Crystal	Space group	Theory	Lowest optical phonon at the zone centre (negative if imaginary) [cm⁻¹]
CuIrGa2	Fm-3m	GGA-PBEsol	96.90